Calculated properties

Q: What does PBEsol (partly with r2SCAN force constants) + T-matrix and Boltzmann transport give for interstitial Mn in 3C-SiC in F-43m (charge +2, 5 unpaired electrons, no free-carrier scattering) (remark: the same calculation in r2SCAN missed its lab check on dopants that give free carriers; the defect's scattering is probably a little low; leaves out scattering by the defect's spin or reorientation; may not be converged in the phonon mesh)?
A: The lattice heat conductivity for 1 × 10¹⁷ defects per cubic centimetre at 300 K is 481 W/(m·K), the lattice thermal conductivity at 300 K for a defect concentration of 1 × 10¹⁸ cm⁻³ is 470 W/(m·K), the phonon thermal conductivity at 300 K and a defect density of 1 × 10¹⁹ cm⁻³ is 389 W/(m·K) and the κL at 300 K with 1 × 10²⁰ defects/cm³ is 210 W/(m·K).

Task: estimate the DFT (LDA) result for cation-codoped polar orthorhombic ZrO2 containing Sr (3.12% of cation sites) and Mo (3.12% of cation sites) (mechanically free, single SQS configuration Zr30SrMoO64, uniform polarization flip, spacer layers turn polar and polar layers turn into spacers) (remark: not checked against measurements).
Answer: barrier height for polarization switching 27.8 meV per formula unit, ΔE(reversed − initial), same dopant site occupancy 0.3 meV per formula unit and c-axis spontaneous polarization, half the polarization change on switching 55.6 μC cm⁻²

Task: estimate the r2SCAN+rVV10 result for the reaction Ga-O-H* + SiH(NMe2)3 → Ga-O-SiH(NMe2)2* + HNMe2 (next cycle's ligand exchange; following O-H* + GaMe3 → O-GaMe2* + CH4 and then O-GaMe2* + H2O → O-GaMe(OH)* + CH4 and then O-GaMe(OH)* + H2O → O-Ga(OH)2* + CH4; the grafted Ga is bonded to one O and one OH of the surface) on α-cristobalite SiO2(101) at a hydroxyl coverage of 4.9 nm⁻² (one OH per silanol Si) (computational cell spanning 1.63 nm^2) (remark: this method missed its lab check on barriers; a barrierless path may exist; a higher saddle may lie on the way; a lower path may exist; the by-product is still bonded; the starting surface has a lower form).
Answer: reverse barrier height measured from the adsorbed product state 0.53 eV

Task: estimate the DFT (r2SCAN) result for a Zn atom (bonded to 4 O; 2.53 Å from the defect) at interstitial H (charge +1; as a hydroxyl; nearest metals In at 2.4 Å, Zn at 2.4 Å, Zn at 2.5 Å, Zn at 2.6 Å and Zn at 2.7 Å) in amorphous In-Ga-Zn oxide (In:Ga:Zn = 2:1:3) (remark: not checked against measurements; a learned potential made the glass; without the cell's charged background, about 0.2 eV higher per unit of positive charge; with the core hole its sign may differ).
Answer: initial-state Zn 1s core-level binding energy shift relative to the Zn average in the defect-free film -0.02 eV and Zn 1s binding energy shift in the initial-state approximation, relative to the same atom without the defect -0.21 eV

Task: estimate the RPBE on r2SCAN+rVV10 geometries result for the short-circuited Pt/PbZr0.5Ti0.5O3/Pt heterostructure (tetragonal P4mm film, all layers (001)-oriented) (16 cation planes thick, ending in (Zr,Ti)O2 below and PbO above, ordered alloy, fcc Pt strained to fit the film, abrupt single-domain model, polarized away from the top interface) (remark: the same calculation in HSE06 missed its lab check).
Answer: φBn at the interface where P points from the electrode into the film 1.79 eV, n-type Schottky barrier with polarisation pointing towards the interface 0.75 eV, hole barrier height for polarization directed away from the interface 0.71 eV and hole barrier Φh at the interface with positive bound polarization charge 1.75 eV

Q: What does r2SCAN+rVV10//rev-vdW-DF2 give for CO on Al-terminated ZrAl3(110) with the ZrAl₃-type (D0₂₃) structure (remark: the same calculation in rev-vdW-DF2 missed its lab check)?
A: The adsorption energy E_ads (negative = bound) is -1.06 eV and the formation energy referenced to gas-phase CH4, H2O and H2 is 2.01 eV.

Task: estimate the binary-encounter-Bethe (BEB) theory on G0W0 levels//ωB97X-D3(BJ) result for gaseous GaH(NH3) (name: amminehydridogallium) (remark: not checked against measurements).
Answer: electron ionization (EI) cross-section peak energy 64 eV

Q: What does r2SCAN+rVV10 give for the etch step Br2(g) → Br (held as an anion, near the surface but with no covalent bond to it) + Br (on a further Si and its neighbour Si), with the surface's Si-Si parted (the first reaction of Br2 near the Si-Si dimer bond of (*Si)2(*SiH)SiBr) on Si(100)-(2×1):H with one H per dimer atom (lateral cell size: 1.18 nm²) (remark: this method missed its lab check on barriers; another bond may react more easily)?
A: The reaction barrier measured from the adsorbed initial state is 0.34 eV, the ΔE‡ measured from the separated reactants is -0.02 eV, the ΔE‡_rev is 0.04 eV and the effective activation energy Ea,eff (greatest rise from any state to any later state) is 0.34 eV.